First-principles data

compound  symmetry  system  theory  remark  result
CuGaSSe  P3m1  +1% biaxial strain in the (11-20) plane, other dimensions held  DFT-PBE  -  mean distance to the nearest neighbour 2.375 Å; shortest distance from Ga to its first shell of neighbours 2.401 Å; longest distance from Ga to its first shell of neighbours 2.495 Å
VAlTe4  -  two-dimensional crystal, strained -1.6% along both in-plane axes  DFT-PBEsol  -  mean distance to the nearest neighbour 2.702 Å; height between the outermost atoms 3.557 Å; shortest distance from V to its first shell of neighbours 2.662 Å; longest distance from V to its first shell of neighbours 2.733 Å
PdCo2Ti  #99  fixed MnCo2Pd cell  DFT-PBE  -  mean distance to the nearest neighbour 2.501 Å; mean distance from the Ti site to its 13 nearest neighbours 2.718 Å
HfO2  #29  -  DFT-PBE  doubtful  mean distance to the nearest neighbour 2.068 Å
Zr3Hf2N5  #139  fixed Hf2Ti3N5 cell  DFT-PBEsol  -  mean distance to the nearest neighbour 2.161 Å; mean distance from the Zr site to its 6 nearest neighbours 2.178 Å
GaIn2As2Sb  #156  fixed In2GaP2Sb cell  DFT-PBE  -  mean distance to the nearest neighbour 2.590 Å; mean distance from the As site to its 4 nearest neighbours 2.591 Å
Pd3Ni4Pt4Si5  #6  shear strain of +1.5% between the [010] and [001] directions  DFT-PBEsol  -  mean distance to the nearest neighbour 2.337 Å; shortest distance from Pd to its first shell of neighbours 2.374 Å; longest distance from Pd to its first shell of neighbours 2.982 Å
SnZn2Li6Ni6Ge  #42  fixed Pt6Li6Zn2SnGe cell  DFT (LDA)  -  mean distance to the nearest neighbour 2.529 Å; mean distance from the Ni site to its 12 nearest neighbours 2.687 Å
Ti5HfC3N3  #8  ε_biax = +3.6% in the (100) plane, all other strains zero  DFT-r2SCAN  -  mean distance to the nearest neighbour 2.141 Å; shortest distance from N to its first shell of neighbours 2.102 Å; longest distance from N to its first shell of neighbours 2.276 Å
TiZr3N4  #166  ε_biax = -3% in the (0001) plane, all other strains zero  DFT-PBEsol  -  mean distance to the nearest neighbour 2.178 Å; shortest distance from Zr to its first shell of neighbours 2.217 Å; longest distance from Zr to its first shell of neighbours 2.222 Å
Ti4C3  #160  +2% strain along [0001], no Poisson relaxation  DFT-PBEsol  -  mean distance to the nearest neighbour 2.087 Å; shortest distance from C to its first shell of neighbours 2.049 Å; longest distance from C to its first shell of neighbours 2.229 Å
Ga3P2Sb  #156  fixed In3P2Sb cell  DFT-PBEsol  -  mean distance to the nearest neighbour 2.555 Å; mean distance from the Ga site to its 4 nearest neighbours 2.641 Å